First-principles data

GGA-PBEsol gives the V2Mo2C3 (001) surface (C2/m) (thickness t = 5.1 Å) a density of electronic states g(E) within roughly 0.2 eV on either side of the Fermi level of 0.579 states/eV per atom. r²SCAN gives the (11-20) surface of Zr4InC2S (P-6m2) (8.4 Å film) a density of electronic states g(E) within roughly 0.2 eV on either side of the Fermi level of 0.581 states/eV per atom. GGA-PBEsol gives the ScHf5C6 (010) surface (C2/m) (thickness t = 9.8 Å) a density of electronic states g(E) within roughly 0.2 eV on either side of the Fermi level of 0.378 states/eV per atom. HSE predicts that the (010) surface of Sc2ZrCoCu2Al3 (Amm2) (22.6 Å film) has a density of electronic states g(E) within roughly 0.2 eV on either side of the Fermi level of 0.596 states/eV per atom.